Calculated properties

Crystal  Case  Method  Remark  Result
V_O–2F complex near the interface of SiO2 on the polar Al0.25Ga0.75N faces  Al0.25Ga0.75N(0001) metal face/a-SiO2 interface 1, 1.0 Å into the SiO2  DFT-r2SCAN  one site in one model; not checked against measurements  Eb relative to 2 free F atoms (positive if bound), at fixed charge q = +1 9.40 eV; Eb relative to 2 free F atoms (positive if bound), at fixed charge q = 0 11.96 eV; energy released on binding 2 free F atoms, EF = E_CBM of Al0.25Ga0.75N 11.96 eV
O vacancy plus 2 F near the a-SiO2/a-InGaZnO4 heterointerface, model 2  distance from interface 2 into the amorphous SiO2: 5.7 Å  HISS  one site in one model; a lower state of another sort isn't counted; not checked against measurements  total binding energy with respect to 2 isolated F atoms (positive = stable), Fermi level at the a-InGaZnO4 valence band edge 5.87 eV; total binding energy with respect to 2 isolated F atoms (positive = stable), Fermi level at the middle of the a-InGaZnO4 band gap 9.42 eV
missing oxygen atom with 2 added fluorine atoms near the monolayer-WSe2/amorphous-Al2O3 interface  distance from interface 1 into the amorphous Al2O3: 1.7 Å  HSE06+D3(BJ)  one site in one model; not checked against measurements  Eb relative to 2 free F atoms (positive if bound), at fixed charge q = 0 11.32 eV; binding energy (positive if bound) relative to 2 free F atoms (Fermi level at mid-gap of monolayer WSe2) 11.32 eV; binding energy (positive if bound) relative to 2 free F atoms (Fermi level at the CBM of monolayer WSe2) 11.32 eV
2 added F at a regular Ge-Ge bond near the GeO2/Ge(001) interface  1.1 Å from interface 1 on the Ge side  HISS  one site in one model; not checked against measurements  Eb relative to 2 free F atoms (positive if bound), at fixed charge q = 0 7.79 eV; energy released on binding 2 free F atoms, EF = E_VBM of Ge 7.79 eV; energy gained on binding 2 isolated fluorine atoms, Fermi level at mid-gap of Ge 7.79 eV; E_bind (positive = bound) referenced to 2 F atoms in vacuum, EF = EC of Ge 7.79 eV